First-principles data

- BaPrAgSe2S (Cmcm): r2SCAN+rVV10 (remark: 4f levels left out) E$_{hull}$ 0.0 meV per atom, mass density 5.91 g/cc
- Nb$_4$ZnC$_2$As (P$\bar{6}$m2, #187): r²SCAN compression modulus 181 GPa
- CaB$_5$O$_8$(OH)·H$_2$O (P2$_1$/c, #14): r2SCAN+rVV10 principal EFG component V$_{zz}$ at the Ca site -1.28 ×10²¹ V/m², EFG asymmetry parameter η at the Ca site 0.69, modulus of the calcium nuclear quadrupole coupling e²Qq/h 1.26 MHz, highest Ca NQR frequency 0.257 MHz
- KMnAs2O7 (P-1): r2SCAN+U formation energy -1.7 eV/atom
- HfTiAu2 (P4mm): r²SCAN ω$_p$ 3.75 eV, rms Fermi velocity ⟨v_F²⟩^(1/2) 4.44 ×10⁵ m/s, ρλ 16.5 ×10⁻¹⁶ Ω m², smallest intraband plasma frequency 3.08 eV, highest plasma frequency ω$_p$ in any direction 4.04 eV, figure of merit ρλ along the optimal transport axis 14.1 ×10⁻¹⁶ Ω m²
- cubic Tl₂CdMnF₆ (#225): r2SCAN+U shortest Mn–F bond length 2.10 Å, shortest Cd–F bond length 2.22 Å, shortest Tl–F bond length 3.06 Å
- SrY$_2$Te$_4$ (Cmcm, #63): r2SCAN+rVV10 electron effective mass along the a axis 0.24 m0, electron effective mass along the b axis 0.72 m0, c-axis electron effective mass 1.2 m0
- YMgAu$_2$ (P4/mmm, #123): r²SCAN DOS at the Fermi level 0.44 per eV per atom
- LaPtAl$_4$ (Cmcm, #63): r²SCAN reflectance (λ = 450 nm) 55 %, reflectance (λ = 550 nm) 56 %, reflectance (λ = 633 nm) 60 %, reflectance (λ = 650 nm) 60 %
- Y5AuIn4 (P4/mmm): r²SCAN average volume per atom 26 Å^3/atom
- FeZrF$_6$ (Immm, #71): r2SCAN+U mass density 3.20 g/cc
- YZnInSe$_3$ (Pnma, #62): r2SCAN+rVV10 principal EFG component V$_{zz}$ at the In site -0.79 ×10²¹ V/m², EFG asymmetry parameter η at the In site 1, modulus of the indium nuclear quadrupole coupling e²Qq/h 14.7 MHz, highest In NQR frequency 2.24 MHz
- TaRu$_3$ (P$\bar{6}$m2, #187): r²SCAN Fermi-level DOS including spin-orbit effects 0.92 per eV per atom, SOC-corrected cohesive energy 6.42 eV/atom
- Li$_4$Cr$_3$Sn$_2$V$_3$O$_{16}$ (P1, #1): r2SCAN+U shifted to the HSE06 gap n (λ = 589 nm, E at 11° to c) 2.12, refractive index n at 26° from [010] (λ = 589 nm) 2.21, refractive index for 589 nm light polarised at an angle of 55° to the a-axis 2.59
- Y$_3$In (Pm$\bar{3}$m, #221): r²SCAN ω$_p$ 2.63 eV, rms Fermi velocity ⟨v_F²⟩^(1/2) 3.37 ×10⁵ m/s, ρλ 27.2 ×10⁻¹⁶ Ω m², spin polarization of the current 17 %
- monoclinic Ca₄ErO(BO₃)₃ (#8): r2SCAN shifted to the HSE06 gap refractive index extrapolated to infinite wavelength 1.71, optical permittivity ε$_{opt}$ 2.92, optical constant n at 589 nm 1.73, Δn(λ → ∞) 0.031, birefringence Δn at 589 nm 0.031, Abbe value 60
- MgRh$_4$ZnAl$_2$ (P4/mmm, #123): r²SCAN DOS at the Fermi level 0.26 per eV per atom
- YVSb$_3$ (Pbcm, #57): r²SCAN maximum local spin magnetic moment μ$_{spin}$ within a sphere 2.02 Bohr magnetons, mean spin splitting ⟨ΔE$_s$⟩ of the filled bands (topmost 1 eV) 0.060 eV, splitting between spin-up and spin-down bands averaged over the bottom 1 eV of empty states 0.086 eV, maximum current spin polarization 9 %, stabilization energy of the best altermagnetic state over the best competing magnetic state 1.7 meV per magnetic atom
- Ti$_3$Pd$_2$Si$_3$ (Cmcm, #63): r²SCAN first-neighbor distance r(Si–Si) 2.28 Å, shortest Pd–Si bond length 2.36 Å, shortest Ti–Si bond length 2.61 Å
- Zr$_2$SiSb$_3$ (P$\bar{4}$m2, #115): r²SCAN formation energy -0.6 eV/atom
- Bi$_4$O$_5$I$_2$ (P2$_1$, #4): r2SCAN shifted to the HSE06 gap+SOC refractive index extrapolated to infinite wavelength 2.48, optical permittivity ε$_{opt}$ 6.16, optical constant n at 589 nm 2.68, Δn(λ → ∞) 0.072, birefringence Δn at 589 nm 0.096, photon energy at which the direct absorption coefficient reaches 1 μm⁻¹ 2.71 eV
- GdYV$_2$O$_8$ (I$\bar{4}$m2, #119): r²SCAN n(V 3d) per atom summed over filled states 2.9, vanadium 3d band centre (filled states only, valence band top at zero) -2.99 eV, n(O 2p) per atom summed over filled states 4.8, oxygen 2p band centre (filled states only, valence band top at zero) -1.92 eV
- Cu$_5$Te$_2$Se$_2$ (C2/m, #12): r²SCAN mean Bader basin volume V$_{Bader}$ of Cu 13.8 Å³, mean Bader basin volume V$_{Bader}$ of Te 31.6 Å³, mean Bader basin volume V$_{Bader}$ of Se 25.2 Å³
- YAuO$_3$ (Pbcm, #57): r²SCAN principal EFG component V$_{zz}$ at the Y site 6.54 ×10²¹ V/m², EFG asymmetry parameter η at the Y site 0.69
- Y4SbP2 (Cmcm), 121Sb Mössbauer spectrum: r2SCAN+rVV10 isomer shift at Sb nuclei (InSb standard) 1.56 mm/s, quadrupole coupling eQV_zz at the Sb site 5.18 mm/s, principal EFG component V$_{zz}$ at the Sb site -11.8 ×10²¹ V/m², EFG asymmetry parameter η at the Sb site 0.80
- Rb$_2$PtBr$_4$ (I4/mmm, #139): r2SCAN+rVV10 ab-plane hole mass 14 m0, hole effective mass along c 4.5 m0
- Y$_2$TaRu$_5$Si$_2$ (P4/mbm, #127): r²SCAN ω$_p$ 2.51 eV, rms Fermi velocity ⟨v_F²⟩^(1/2) 3.54 ×10⁵ m/s, ρλ 30.2 ×10⁻¹⁶ Ω m², smallest intraband plasma frequency 2.30 eV, highest plasma frequency ω$_p$ in any direction 2.89 eV, figure of merit ρλ along the optimal transport axis 21.3 ×10⁻¹⁶ Ω m²
- Ni$_3$AuO (Pm$\bar{3}$m, #221): r²SCAN compression modulus 148 GPa
- MoRu$_3$ (Pmmn, #59): r²SCAN mean interband ε″ (800–2500 nm) 59
- BaAu$_2$Zn (Pnma, #62): r²SCAN unscreened intraband plasma energy 3.61 eV, minimum unscreened ħω_p over polarizations 3.10 eV, position of the lowest plasmon resonance 8.12 eV, LSPR quality factor −ε′/ε″ (λ = 633 nm) 0.23, solar absorptivity of the opaque material 41 %, luminous transmittance of a 10 nm thick film 32 %
- Ho5In3 (P63/mcm): r²SCAN hyperbolic bandwidth 0.00 eV, mean interband ε″ (800–2500 nm) 29
- Ba6Rh2Te (P-31m): r²SCAN compression modulus 20 GPa